According to optB86b-vdW on r²SCAN geometries, an added Fe atom in NiSi in Pnma (having taken the site of one Ni, which it pushed off) has a local magnetic moment on Fe of 0 Bohr magnetons.